{"formula": "two-atom system of uncharged Ba and Re in free space", "case": "lowest electronic state found, relative to the separated-atom limit", "xc": "scalar-relativistic MP2", "remark": "not checked against measurements; lacks spin-orbit coupling, which matters here", "interaction energy (1.2 Å apart) [eV]": 132.1, "interaction energy (1.3 Å apart) [eV]": 84.81, "interaction energy (1.4 Å apart) [eV]": 54.16, "interaction energy (1.5 Å apart) [eV]": 33.88, "interaction energy (1.6 Å apart) [eV]": 20.60, "interaction energy (2 Å apart) [eV]": 1.635}
{"formula": "two-atom system of uncharged Au and Bi in free space", "case": "lowest electronic state found, relative to the separated-atom limit", "xc": "scalar-relativistic LDA", "remark": "not checked against measurements; lacks spin-orbit coupling, which matters here", "interaction energy (2 Å apart) [eV]": 0.971, "interaction energy (2.2 Å apart) [eV]": -2.039, "interaction energy (2.4 Å apart) [eV]": -3.011}
{"formula": "two-atom system of uncharged In and Hf in free space", "case": "lowest electronic state found, relative to the separated-atom limit", "xc": "scalar-relativistic ωB97M-V", "remark": "not checked against measurements; lacks spin-orbit coupling, which matters here", "interaction energy (1.8 Å apart) [eV]": 10.36, "interaction energy (2 Å apart) [eV]": 4.152, "interaction energy (2.2 Å apart) [eV]": 1.184, "interaction energy (2.4 Å apart) [eV]": -0.319, "interaction energy (2.6 Å apart) [eV]": -0.993}
{"formula": "isolated neutral Mg–Mg diatomic system", "case": "lowest electronic state found, relative to the separated-atom limit", "xc": "scalar-relativistic PBE0", "remark": "not checked against measurements", "interaction energy (0.1 Å apart) [eV]": 10771.2, "interaction energy (0.125 Å apart) [eV]": 7566.6, "interaction energy (0.15 Å apart) [eV]": 5595.9, "interaction energy (0.2 Å apart) [eV]": 3345.4, "interaction energy (0.25 Å apart) [eV]": 2124.8, "interaction energy (0.3 Å apart) [eV]": 1407.8}
{"formula": "two-atom system of uncharged H and Sb in free space", "case": "lowest electronic state found, relative to the separated-atom limit", "xc": "scalar-relativistic CCSD(T)", "remark": "not checked against measurements", "interaction energy (0.6 Å apart) [eV]": 70.71, "interaction energy (0.7 Å apart) [eV]": 43.42, "interaction energy (0.8 Å apart) [eV]": 26.82, "interaction energy (0.9 Å apart) [eV]": 16.11, "interaction energy (1 Å apart) [eV]": 9.083, "interaction energy (1.1 Å apart) [eV]": 4.480}
{"formula": "two-atom system of uncharged Li and Ar in free space", "case": "lowest electronic state found, relative to the separated-atom limit", "xc": "scalar-relativistic PBE0", "remark": "not checked against measurements", "interaction energy (0.05 Å apart) [eV]": 11049.4, "interaction energy (0.07 Å apart) [eV]": 7056.5, "interaction energy (0.1 Å apart) [eV]": 4207.5, "interaction energy (0.125 Å apart) [eV]": 2972.3, "interaction energy (0.15 Å apart) [eV]": 2210.7, "interaction energy (0.2 Å apart) [eV]": 1360.1}
{"formula": "an isolated pair of neutral N and Cu atoms", "case": "lowest electronic state found, relative to the separate atoms", "xc": "scalar-relativistic MP2", "remark": "not checked against measurements", "interaction energy (0.4 Å apart) [eV]": 817.6, "interaction energy (0.45 Å apart) [eV]": 571.6, "interaction energy (0.5 Å apart) [eV]": 402.7, "interaction energy (0.6 Å apart) [eV]": 209.9, "interaction energy (0.7 Å apart) [eV]": 116.9, "interaction energy (0.8 Å apart) [eV]": 68.24}
{"formula": "two-atom system of uncharged Kr and In in free space", "case": "lowest electronic state found, relative to the separated-atom limit", "xc": "scalar-relativistic LDA", "remark": "not checked against measurements", "interaction energy (0.3 Å apart) [eV]": 10479.7, "interaction energy (0.35 Å apart) [eV]": 7124.6, "interaction energy (0.4 Å apart) [eV]": 5034.1, "interaction energy (0.45 Å apart) [eV]": 3545.0, "interaction energy (0.5 Å apart) [eV]": 2565.1, "interaction energy (0.6 Å apart) [eV]": 1457.5}